ScAl2N3 in I-4m2, -0.75% uniaxial strain along [100]
functional: GAM
volume: 12 Å³ per atom

GaInNAs in Pmn2₁, -1% biaxial strain in the (001) plane
functional: optB88-vdW
volume: 19 Å³ per atom